| compound | space group | system | functional | remark | result |
|---|---|---|---|---|---|
| ZnIn2Te3Se | P1 | F on Se's site, in the growth that favours it most | r2SCAN+rVV10 with HSE06 band edges | - | formation energy with Fermi level at valence band top (charge +1) 0.59 eV; formation energy with Fermi level at valence band top (charge 0) 1.81 eV; formation energy with Fermi level at valence band top (charge -1) 2.31 eV; formation energy with Fermi level at valence band top (charge -2) 4.30 eV; formation energy with Fermi level at valence band top (charge -3) 6.34 eV |
| chalcopyrite cadmium germanium arsenide | I-42d | H interstitial, growth conditions most conducive to defect formation | r2SCAN+rVV10 with HSE06 band edges | - | formation energy with Fermi level at valence band top (charge +1) 1.12 eV; formation energy with Fermi level at valence band top (charge 0) 1.64 eV; formation energy with Fermi level at valence band top (charge -1) 2.52 eV |
| triclinic Bi<sub>7</sub>Ta<sub>3</sub>O<sub>18</sub> | P1 | Ta-on-Bi antisite defect, under growth conditions most conducive to the defect, on the 1a site at (0.62, 0.8, 0.62) | r2SCAN with HSE06 band edges | further charges may be stable | formation energy with Fermi level at valence band top (charge +2) -3.03 eV; formation energy with Fermi level at valence band top (charge 0) 3.04 eV |
| Ge2SiS4 | P21/c | Al on Si's site, in the growth that favours it most | r2SCAN+rVV10 with HSE06 band edges | - | formation energy with Fermi level at valence band top (charge +1) 0.92 eV; formation energy with Fermi level at valence band top (charge 0) 1.04 eV; formation energy with Fermi level at valence band top (charge -1) 1.72 eV |